Formula  Symmetry  Method  Result
tetragonal CoF<sub>4</sub>Tl<sub>2</sub>  No. 139  r²SCAN  V/N 16.8 Å3/atom
tetragonal Ge<sub>2</sub>TaTi<sub>2</sub>  No. 127  r²SCAN  formation energy from the elements -0.65 eV/atom
trigonal As<sub>2</sub>O<sub>9</sub>Sr<sub>3</sub>Zn  No. 164  r2SCANh  V/N 11.3 Å3/atom
tetragonal HfSiV  No. 129  r²SCAN  bulk modulus 171 GPa
tetragonal Bi<sub>2</sub>SiZn  No. 122  HSE06+D3  V/N 29.1 Å3/atom
CaSO<sub>4</sub>·2H<sub>2</sub>O gypsum  -  r2SCAN+rVV10  net spin moment 0.00 μB per atom
orthorhombic Al<sub>3</sub>Fe<sub>4</sub>Ge  No. 47  r²SCAN  V/N 12.8 Å3/atom
orthorhombic RhTi<sub>5</sub>  No. 63  r²SCAN  bulk modulus 131 GPa